Calculated properties

| formula | space group | functional | result |
|---|---|---|---|
| Cd1 Ga4 S1 Sb4 | R3m | r2SCAN+rVV10 | percentage change in lattice constant a for a volume change of 1% 0.34; per cent change in c-axis length for a unit-cell volume change of 1 per cent 0.32 |
| strontium hafnate (SrHfO₃) | Cmcm | r²SCAN | percentage change in lattice constant a for a volume change of 1% 0.38; percentage b-axis strain at 1% volumetric strain 0.29; per cent change in c-axis length for a unit-cell volume change of 1 per cent 0.34 |
| YAu2 | I4/mmm | r²SCAN | percentage change in lattice constant a for a volume change of 1% 0.40; per cent change in c-axis length for a unit-cell volume change of 1 per cent 0.20 |
| vanadium(III) oxychloride (VOCl) | Pmmn | r2SCAN+U+rVV10 | percentage change in lattice constant a for a volume change of 1% 0.09; percentage b-axis strain at 1% volumetric strain 0.06; per cent change in c-axis length for a unit-cell volume change of 1 per cent 0.84 |
| Ba1 P2 Sr1 Zn1 | Cmc2₁ | r2SCAN+rVV10 | percentage change in lattice constant a for a volume change of 1% 0.22; percentage b-axis strain at 1% volumetric strain 0.20; per cent change in c-axis length for a unit-cell volume change of 1 per cent 0.58 |
| O1 Ti3 | P312 | r²SCAN | percentage change in lattice constant a for a volume change of 1% 0.35; per cent change in c-axis length for a unit-cell volume change of 1 per cent 0.30 |
| SrNiF4 | Cmc21 | r2SCAN+U | percentage change in lattice constant a for a volume change of 1% 0.13; percentage b-axis strain at 1% volumetric strain 0.53; per cent change in c-axis length for a unit-cell volume change of 1 per cent 0.35 |
| Ge1 Si3 Ti4 | P2₁/m | r²SCAN | percentage change in lattice constant a for a volume change of 1% 0.30; percentage b-axis strain at 1% volumetric strain 0.29; per cent change in c-axis length for a unit-cell volume change of 1 per cent 0.41 |
| B1 Ba1 F2 Ga1 O3 | P6₃/m | r²SCAN | percentage change in lattice constant a for a volume change of 1% 0.19; per cent change in c-axis length for a unit-cell volume change of 1 per cent 0.62 |
| Ti6CN2 | P42/mnm | r²SCAN | percentage change in lattice constant a for a volume change of 1% 0.35; per cent change in c-axis length for a unit-cell volume change of 1 per cent 0.31 |
| silver orthosilicate (Ag₄SiO₄) | P4₂/n | r²SCAN | percentage change in lattice constant a for a volume change of 1% 0.02; per cent change in c-axis length for a unit-cell volume change of 1 per cent 0.96 |
| Ag2CdSnSe4 | I-42m | r2SCAN+rVV10 | percentage change in lattice constant a for a volume change of 1% 0.35; per cent change in c-axis length for a unit-cell volume change of 1 per cent 0.30 |
| LaMo6S8 | R-3 | r²SCAN | percentage change in lattice constant a for a volume change of 1% 0.43; per cent change in c-axis length for a unit-cell volume change of 1 per cent 0.14 |
| Al2 Au2 Ce1 | P4/nmm | r²SCAN | percentage change in lattice constant a for a volume change of 1% 0.36; per cent change in c-axis length for a unit-cell volume change of 1 per cent 0.27 |
| La4 O12 Ti3 | R-3 | r²SCAN | percentage change in lattice constant a for a volume change of 1% 0.28; per cent change in c-axis length for a unit-cell volume change of 1 per cent 0.44 |
| B2 Co3 Zr1 | P6/mmm | r²SCAN | percentage change in lattice constant a for a volume change of 1% 0.32; per cent change in c-axis length for a unit-cell volume change of 1 per cent 0.37 |
| K2(HCO3)F·H2O | P21/m | r²SCAN | percentage change in lattice constant a for a volume change of 1% 0.19; percentage b-axis strain at 1% volumetric strain 0.52; per cent change in c-axis length for a unit-cell volume change of 1 per cent 0.25 |
| Cu2 O4 W1 | P-1 | r²SCAN | percentage change in lattice constant a for a volume change of 1% 0.06; percentage b-axis strain at 1% volumetric strain 0.75; per cent change in c-axis length for a unit-cell volume change of 1 per cent 0.04 |
| WMo3Se8 | P-6m2 | r2SCAN+rVV10 | percentage change in lattice constant a for a volume change of 1% 0.12; per cent change in c-axis length for a unit-cell volume change of 1 per cent 0.76 |
| Mg3 N1 P1 | R-3c | r²SCAN | percentage change in lattice constant a for a volume change of 1% 0.33; per cent change in c-axis length for a unit-cell volume change of 1 per cent 0.35 |
| C4 Ta1 Zr3 | Cmmm | r²SCAN | percentage change in lattice constant a for a volume change of 1% 0.33; percentage b-axis strain at 1% volumetric strain 0.34; per cent change in c-axis length for a unit-cell volume change of 1 per cent 0.33 |
| P3 Sr1 | C2/m | r²SCAN | percentage change in lattice constant a for a volume change of 1% 0.18; percentage b-axis strain at 1% volumetric strain 0.32; per cent change in c-axis length for a unit-cell volume change of 1 per cent 0.50 |
| B1 Ge3 Nb5 | P6₃/mcm | r²SCAN | percentage change in lattice constant a for a volume change of 1% 0.31; per cent change in c-axis length for a unit-cell volume change of 1 per cent 0.39 |
| chalcopyrite GaAlN₂ | - | r²SCAN | percentage change in lattice constant a for a volume change of 1% 0.34; per cent change in c-axis length for a unit-cell volume change of 1 per cent 0.32 |
| Co3 W1 | P-6m2 | r²SCAN | percentage change in lattice constant a for a volume change of 1% 0.32; per cent change in c-axis length for a unit-cell volume change of 1 per cent 0.36 |
| Ba2MgB6O12 | R-3 | r²SCAN | percentage change in lattice constant a for a volume change of 1% 0.19; per cent change in c-axis length for a unit-cell volume change of 1 per cent 0.63 |
| Ga1 La2 Rh2 | Cmce | r²SCAN | percentage change in lattice constant a for a volume change of 1% 0.31; percentage b-axis strain at 1% volumetric strain 1.08; per cent change in c-axis length for a unit-cell volume change of 1 per cent -0.40 |
| Ca1 Cu2 O3 | Pmmn | r²SCAN | percentage change in lattice constant a for a volume change of 1% 0.14; percentage b-axis strain at 1% volumetric strain 0.11; per cent change in c-axis length for a unit-cell volume change of 1 per cent 0.74 |
| HZO (HfZrO₄) | P2₁ | r²SCAN | percentage change in lattice constant a for a volume change of 1% 0.29; percentage b-axis strain at 1% volumetric strain 0.35; per cent change in c-axis length for a unit-cell volume change of 1 per cent 0.36 |
| zinc oxide (ZnO) | P6₃mc | r²SCAN | percentage change in lattice constant a for a volume change of 1% 0.34; per cent change in c-axis length for a unit-cell volume change of 1 per cent 0.33 |
| Ga2 Se2 Te1 | I4₁md | r2SCAN+rVV10 | percentage change in lattice constant a for a volume change of 1% 0.29; per cent change in c-axis length for a unit-cell volume change of 1 per cent 0.42 |
| Ag2 Ga1 In1 Se4 | I-4 | r2SCAN+rVV10 | percentage change in lattice constant a for a volume change of 1% 0.29; per cent change in c-axis length for a unit-cell volume change of 1 per cent 0.42 |